Simulation summary

Ca4PdPtAu2P4 (Imm2, No. 44)
functional: r2SCAN-L
enthalpy of mixing ΔH_mix from the P-6m2 end members Ca2PdAuP2 and Ca2PtAuP2: -1.545 meV per atom